First-principles data

CdCeCsSe3 [Cmcm, no. 63], on the r2SCAN+rVV10 structure; HSE06 hybrid DFT; theoretical E_g: 3.1 eV; vs observed: band gap = 2.4 eV (orthorhombic)